Computed values

Formula; Symmetry; Functional; Remark; Conduction-band effective mass [m₀]
SrBeSbH; #156; SOGGA11; -; 0.46
lutetium pyrogermanate; #12; DFT-r2SCAN; -; 0.41
Sc4In2GaN7; R3m; BEEF-vdW; -; 0.47
Sn4ZrS4Se6; #156; rVV10; -; 0.43
NaLiBF5; C2/c; DFT-PBEsol; -; 0.66
Sn3GeS8; #1; DFT-r2SCAN; -; 0.39
MgCd2Zn2Te5; #160; DFT (LDA); -; 0.08
Al3P2As; P63mc; DFT-HSE06; -; 0.33
CsLaSeTe; #160; DFT-HSE06; -; 0.51
LiAg2NbSe2S2; P2; DFT-PBEsol; doubtful; 1.13
zinc cyanamide; #166; DFT (LDA); -; 0.72
Fr5HCl4; #87; DFT-r2SCAN; -; 0.62
Ag2AcScSe4; #10; DFT-PBEsol; -; 0.48
BaSrAuP; #216; DFT-HSE06; -; 0.16
HfPt2O6; P-31m; TASK; doubtful; 0.84
LiClF2; R-3m; DFT-r2SCAN; -; 0.95
Fr2CaH4; #139; DFT-r2SCAN; -; 0.54
Rb2MgSiTe4; #121; mBJ; -; 0.53
SnSbAsO6; #149; DFT-PBEsol; -; 0.32
ScGe2NbO8; #82; DFT-HSE06; doubtful; 2.58
Rb2HgSe; Fm-3m; WC; doubtful; 0.43
Pb8SSe3Te4; #166; DFT-r2SCAN; -; 0.16
SrPb2Te3; #164; MS0; -; 0.19
Fr2K2OBrCl; #107; DFT-PBEsol; -; 0.32
Ga2Sb2TeS3Se2; P1; DFT-PBEsol; -; 0.30
LiAgCl2; I-42d; r²SCAN+D3(BJ); -; 0.45
zinc metasilicate; #161; r²SCAN+D3(BJ)-ATM; -; 0.35
CsK3Se2; #115; DFT (LDA); -; 0.30
K3Ta2AsO9; #164; r²SCAN+D3(BJ)-ATM; -; 0.70
ZrSn2O6; #162; LDA+U; -; 0.37
RaTiO3; Pm-3m; DFT-PBEsol; doubtful; 0.61
InAl3As2Sb2; Pm; DFT-PBEsol; -; 0.11